Computed values

| Formula | Symmetry | System | Functional | Remark | Substitution energy [eV] |
|---|---|---|---|---|---|
| MgPb3Sn2Te6 | P-1 | Sb substituting for Te (next to 3 Pb and 3 Sn), 1 in 18 | GAM | doubtful: it includes the strain energy of another functional's geometry | 1.18 |
| monoclinic MgHg3Zn2S6 | Cm, no. 8 | chlorine on the sulfur site (next to 2 Hg and 2 Zn), 1 in 18 | PET-OMat-S+D3(BJ) (machine-learned potential) | - | -0.47 |
| monoclinic ordered Hf0.75Ti0.25S2 | P2, no. 3 | lutetium on the hafnium site (site 2 of 3), 1 in 6 | r²SCAN | - | 0.35 |
| stannite-type Cu2HgGeS4 | - | selenium on the copper site, 1 in 8 | r²SCAN | doubtful | 2.55 |